Calculated properties

When In4GaAs5 in I-4 is calculated with PBEsol, the formation energy is -0.22 eV atom⁻¹.
We ran HSE06 on Ca2Sn2Se3S in I4/mmm and found that its atomic volume is 26.1 Å^3/atom.
When a substitutional Pb impurity at the In site (site 1 of 4) in In4Ga4Se7Te in Pm (with 12.5% lead) is calculated with r2SCANh (remark: doubtful), the net magnetic moment of the simulation cell (spin only) is 0.500 μ_B and the highest spin magnetic moment among all atomic sites is 0.086 μ_B.
When a substitutional Bi impurity at the Sn site in Rh3Sn in I4/mmm (1/8 substitution) is calculated with r2SCAN, the substitution energy is 1.34 eV.